Simulation summary

At the rev-vdW-DF2 level, an ordered monolayer of the alcohol C12H26O (R-OH → RO* + H*, R = dodecyl, H* on a surface anion) on bare rutile SnO2(110) (2.33 molecules per nm², 1 per cell) (remark: this kind of calculation missed its lab check; sensitive to the slab's thickness; such tilts were far too large) shows a chain tilt θt away from the perpendicular to the surface of 66 degrees.